Calculated properties

monoclinic SbGaAlN3 in Cc, no. 9 by PBEsol => m_e* 0.60 m_e
orthorhombic Ti2N2O in Cmc2_1, no. 36, (010)-plane biaxial strain: +0.75% by GLLB-SC (remark: doubtful: the k-points may have missed a band edge, or a crossing of bands) => m_e* 1.08 m_e
ScGaO3 in R32, on the lattice of ScAlO3 by r2SCAN+rVV10 => m_e* 0.57 m_e
orthorhombic ordered In0.4Ga0.4Al0.2N in Imm2, no. 44, (001)-plane biaxial strain: +2% by LDA => m_e* 0.12 m_e
WSe3 in P4/ncc by PBEsol => m_e* 0.32 m_e
monoclinic ordered W0.5Mo0.5Se1.75Te0.25 in Pm, no. 6, (100)-plane biaxial strain: -0.75% by rev-vdW-DF2 (remark: doubtful) => m_e* 0.57 m_e
cubic strontium stannate by PBE => m_e* 0.20 m_e
orthorhombic MgZnGeO4 in Imma, no. 74 by PBEsol => m_e* 0.30 m_e
rhombohedral PbMg3S4 in R3m, no. 160, P = 1 GPa by r²SCAN => m_e* 0.81 m_e
ZnWO4 in P2/c, -1% biaxial strain in the (100) plane by PBE (remark: doubtful) => m_e* 1.31 m_e
tetragonal SrPbTi2O6 in P4mm, no. 99 by PBE+U (remark: doubtful) => m_e* 0.73 m_e
monoclinic ordered Ga0.125Al0.875P in Pm, no. 6 by PBEsol => m_e* 0.33 m_e
monoclinic GaScSi2O7 in C2, no. 5 by PBE => m_e* 0.62 m_e
tetragonal Lu2ScAlO6 in I4/m, no. 87, P = 4 GPa by PBEsol => m_e* 0.90 m_e
orthorhombic hafnium germanate in Cmmm, no. 65 by PBE => m_e* 0.33 m_e
trigonal ordered ZnSe0.5S0.5 in P3m1, no. 156 by r²SCAN => m_e* 0.16 m_e